- monoclinic ScCO3(OH) [#12], element: O: r2SCAN meta-GGA avg. screening shift (O 1s) 2.79 eV
- β-O4SnW, element: O: r2SCAN meta-GGA avg. screening shift (O 1s) 1.40 eV
- hexagonal O25Ra10V6 [#174], element: O: r2SCAN meta-GGA avg. screening shift (O 1s) 1.42 eV
- monoclinic LuO(OH)·H2O [#4], element: O: r2SCAN meta-GGA avg. screening shift (O 1s) 2.78 eV
- monoclinic CuK3Mo2O8 [#14], element: O: r2SCAN meta-GGA avg. screening shift (O 1s) 1.38 eV
- La2O2(CO3) [Cmcm], element: O: r2SCAN meta-GGA avg. screening shift (O 1s) 2.05 eV
- orthorhombic O3TlV [#57], element: O: r2SCAN meta-GGA avg. screening shift (O 1s) 1.08 eV
- monoclinic GeO5S [#15], element: O: r2SCAN meta-GGA avg. screening shift (O 1s) 2.66 eV
- trigonal ordered K1.5Na0.5WO4 [#164], element: O: r2SCAN meta-GGA avg. screening shift (O 1s) 1.97 eV